Simulation summary

Q: What does r2SCAN+rVV10 give for C₁₅H₂₃NO₅ [No. 1]?
A: The effective mass of holes in the a direction is 0.99 m0 and the mh* (7° from c*) is 34 m0.

Q: What does r²SCAN give for TbNi₂Ge₂ [No. 139]?
A: The worst-axis ρ0λ is 12.5 ×10⁻¹⁶ Ω m².

Q: What does r2SCAN+rVV10 give for Cs₂RbNpCl₆ [No. 14]?
A: The magnitude of the Np spin magnetic moment with spin-orbit coupling is 3.55 μB and the total spin moment M_spin with spin–orbit coupling (SOC) is 3.88 μB per formula unit.

Q: What does r²SCAN give for ZnGaCr₄Se₈ [No. 216]?
A: The C11 is 96.1 GPa, the C12 is 56.1 GPa and the C44 is 40.7 GPa.

Q: What does r2SCAN+rVV10 give for GaAsSeS₃ [No. 1]?
A: The electron mass 19° off the ab-plane normal is 0.59 m0, the electron effective mass at 12° from the a axis is 0.76 m0 and the electron effective mass me* (17° off the b-axis) is 0.86 m0.

Q: What does r2SCAN+rVV10 give for La2GeP [Cmcm]?
A: The average Bader charge of La is 1.50 e, the average Bader charge of Ge is -1.19 e and the average Bader charge of P is -1.82 e.

Task: estimate the r²SCAN result for La2Ir9B6 [P6/mmm].
Answer: heat of formation -0.66 eV atom⁻¹

Q: What does r2SCAN+rVV10 give for NaBr₁₁ [No. 2]?
A: The heat of formation is -0.29 eV atom⁻¹.